DFT results

compound; case; method; remark; segregation energy from its most stable site in bulk Rh (negative if bound) (most stable site) [eV]
Ti at the Σ3 (112)[1-10] symmetric tilt grain boundary in fcc Rh; 1.41 solute atoms per nm²; RPBE; the same calculation in r2SCAN missed its lab check; -0.09